Calculated properties

compound; symmetry; case; method; remark; result
intermetallic Pd2Zn5; -; slab cut parallel to the (100) plane, thickness ≈ 13 Å, Mg substituted for the outermost Zn; HSE06; -; workfunction 4.00 eV
intermetallic FeRh2Al8; -; slab cut parallel to the (001) plane, about 11 Å thick, orientation given in the ordered crystal's axes, with silicon in place of the outermost aluminum; HSE06; doubtful; workfunction 4.40 eV
Zr2Ta3Ir; P63/mmc; neutral Ta-on-Ir antisite, 36-atom cell; rev-vdW-DF2; doubtful: the average over energy may be far from the value at the Fermi level itself, and can even change the other way; mean density of states in a window of roughly ±0.4 eV centred on EF 0.811 states/eV per atom
BaHCl2; P2/m; -; PBEsol; -; "mean high-frequency relative permittivity 3.156; n_avg (long-wavelength limit, mean over directions) 1.777"
V9Te7Se; P1; -; MACE-MPA-0 (machine-learned potential); -; Debye temperature ΘD from the average sound velocity 252.0 K
CuCo2As2O8(001) slab; P-1; 18.7-Å-thick slab; r²SCAN+rVV10; -; IP 6.44 eV
radium hafnium sulfide (RaHfS3); Amm2; neutral O interstitial (O_i), 30 atoms per supercell, pure elements as reference; r²SCAN; doubtful: it includes the strain energy of another functional's geometry; formation enthalpy -1.04 eV
TlHClBr(010) slab; Cm; 7.5-Å-thick slab; HSE06; -; theoretical E_gap 4.19 eV
K5PdO2Br; P4/mmm; Ca substituting for K (10-fold site), 1 in 20; PBEsol; doubtful: the moment doesn't fit the electron count, so bands are partly filled on this k-mesh; "total magnetization of the cell 0.775 μB; maximum atom-resolved spin moment 0.011 μB"
Pt2Ni6Ge3Si5; Pm; neutral Ni vacancy (site 4 of 6), 32-atom cell; SG4; -; mean density of states in a window of roughly ±0.4 eV centred on EF 0.333 states/eV per atom
Sn2GeSiO8(100) slab; Imm2; 9.7-Å-thick slab; MACE-MPA-0+D3(BJ) (machine-learned potential); -; specific surface energy 1.20 J m⁻²
Ni5Ga2Si; I4/mmm; (100) surface, 9.1 Å film; r²SCAN+rVV10; -; mean density of states in a window of roughly ±0.2 eV centred on EF 0.722 states/eV per atom